Within v2-sregTM, a Fe-for-Ru substitution (FeRu) (next to 8 Al) in tetragonal TiTa<sub>2</sub>Ru<sub>5</sub>Al<sub>2</sub> [P4/mmm] (4% Fe) is found to have a density of states within about 0.4 eV of the Fermi level of 0.401 states/eV per atom.
Within HSE, the neutral Ta vacancy (VTa) (next to 2 As and 4 P) in monoclinic Ta<sub>2</sub>Nb<sub>4</sub>As<sub>3</sub>P<sub>3</sub> [Cm] (36-atom cell, from the pure elements) (remark: doubtful: it includes the strain energy of another functional's geometry) is found to have a formation energy of 4.36 eV.
Within GGA-PBEsol, the (11-20) facet of rhombohedral CuInO<sub>3</sub> [R3m] (6.8 Å film) (remark: doubtful: the reference from which the result counts may be unsound) is found to have a surface energy of 0.97 J/m².
Within PBEsol+DMFT, the neutral Nb vacancy (Vac<sub>Nb</sub>) (site 1 of 2) in trigonal HfNb<sub>2</sub>VN<sub>4</sub> [P3m1] (32-atom cell) is found to have a largest lasting moment of a d shell in the paramagnet of 0.212 μB and a largest instantaneous moment of a d shell of 1.729 μB.
Within optB88-vdW, the (001) facet of monoclinic CaScCuSe<sub>3</sub> [P2<sub>1</sub>/m] (16.9 Å film) is found to have an electron affinity of 4.46 eV.
Within N12, hexagonal Hf<sub>2</sub>IrAl<sub>3</sub> [P6<sub>3</sub>/mmc] (remark: doubtful: it includes the strain energy of another functional's geometry) is found to have a formation energy of -0.71 eV per atom.
Within rVV10, a Si-for-N substitution (Si<sub>N</sub>) in triclinic VNCl<sub>4</sub> [P-1] (1 in 6) (remark: doubtful: differences from other cells or methods may come from unequal k-meshes, smearings or other settings) is found to have a largest spin moment on one atom of 1.730 μB.
KRbNbBr2I4 [C2] was studied in r²SCAN, where its formation energy equals -1.35 eV per atom.
Within HSE, the (11-20) surface of Hf2AlN [R-3m] (7.9 Å film) is found to have a density of states within about 0.2 eV of the Fermi level of 0.406 states/eV per atom.
rhombohedral ZrTeHI [R3m] was studied in r2SCAN+D3(BJ), where its volume equals 22.9 Å³ per atom.
HfNbPtS6 [P3m1] was studied in r2SCAN+D3(BJ), where its lattice constant a equals 3.517 Å and its lattice constant c equals 16.99 Å.
A S-for-O substitution (SO) (next to 3 Ca and 3 Mg) in trigonal Ca<sub>2</sub>MgO<sub>3</sub> [P-3m1] (1 in 12) was studied in r2SCAN+rVV10, where its substitution energy equals 3.42 eV.
Within r²SCAN, the neutral Ra vacancy (VRa) in orthorhombic RaSr<sub>3</sub>S<sub>4</sub> [Cmmm] (32-atom cell, from the pure elements) is found to have a formation energy of 7.51 eV.
Within GGA-PBEsol, monoclinic NaHf<sub>2</sub>VF<sub>11</sub> [C2/m] is found to have a largest spin moment on one atom of 2.336 μB.
Within GGA-PBEsol, tetragonal WInO<sub>4</sub> [I4<sub>1</sub>/a] is found to have a calculated band gap of 0.00 eV.
Within r²SCAN, a Na-for-Cd substitution (NaCd) in chalcopyrite CdSnP<sub>2</sub> [I-42d] (1 in 10) is found to have a substitution energy of 0.92 eV.
Within PET-OMat-S (machine-learned potential), TiAgIn [C2/m] is found to have a formation energy of -0.06 eV per atom.
Within HISS, CdP2 [Pna21] is found to have a calculated widest gap near the Fermi level of 2.458 eV and a calculated gap between filled and empty levels of 2.458 eV. When CdP2 (phase not stated) is measured, the band gap is 2.02 eV.
The (010) surface of YSc2Hf3N6 [C2/m] (9.6 Å film) was studied in r²SCAN, where its surface energy equals 3.19 J/m².
The (001) facet of tetragonal V<sub>3</sub>Cu<sub>2</sub> [I4/mmm] (20.6 Å film) was studied in optB86b-vdW, where its density of states within about 0.2 eV of the Fermi level equals 0.897 states/eV per atom.
S substituting for Se (site 2 of 2) in La8GeSe7 [I4/mmm] (1 in 14) was studied in r²SCAN, where its density of states within about 0.4 eV of the Fermi level equals 0.526 states/eV per atom.
The (100) surface of Mn2Hg5 [P4/mbm] (9.7 Å film) was studied in r²SCAN, where its density of states within about 0.2 eV of the Fermi level equals 0.412 states/eV per atom, its spin polarisation near the Fermi level equals -18.65 % and its largest spin moment on one atom equals 4.294 μB.
Within SG4, the (010) facet of triclinic BaSn<sub>2</sub>Te<sub>3</sub> [P-1] (14.0 Å film) (remark: doubtful: it includes the strain energy of another functional's geometry) is found to have a surface energy of 0.27 J/m².
Ti2WMoC4 [R3m] was studied in GGA-PBEsol, where its bulk modulus equals 319 GPa.
Within r2SCAN+rVV10, a Pb-for-Ga substitution (PbGa) in monoclinic GaNbO<sub>4</sub> [C2/m] (1 in 6) is found to have a net spin moment of the cell of 1 μB and a largest spin moment on one atom of 0.185 μB.
Within TM, tetragonal Cs<sub>2</sub>SeF<sub>2</sub>Cl<sub>4</sub> [I4/mmm] is found to have a calculated widest gap near the Fermi level of 2.761 eV and a calculated gap between filled and empty levels of 2.761 eV.
4H-Ag was studied in LDA, where its density of states within about 0.4 eV of the Fermi level equals 0.263 states/eV per atom.
Within LDA, a Zn-for-Cu substitution (ZnCu) in tetragonal ZrCuGaGe [P4/nmm] (1 in 8) is found to have a density of states within about 0.4 eV of the Fermi level of 0.493 states/eV per atom.
Within sX-LDA, the (100) facet of orthorhombic Sr<sub>3</sub>AsBi [Pmmn] (7.2 Å film) is found to have an ionization energy of 3.95 eV.
A Ta-for-Ti substitution (TaTi) (14-fold site) in orthorhombic Ti<sub>3</sub>NbMn<sub>4</sub> [Pmmm] (1 in 12) was studied in HSE, where its density of states within about 0.4 eV of the Fermi level equals 0.797 states/eV per atom.
A neutral Ir vacancy (site 2 of 2) in BaIr [P63/mmc] (32-atom cell) was studied in GGA-PBEsol, where its density of states within about 0.4 eV of the Fermi level equals 1.143 states/eV per atom.
A neutral Sr-on-Pt antisite (site 1 of 3) in Sr2Pt4Zn3In [P-4m2] (30-atom cell) was studied in GGA-PBEsol, where its density of states within about 0.4 eV of the Fermi level equals 0.418 states/eV per atom.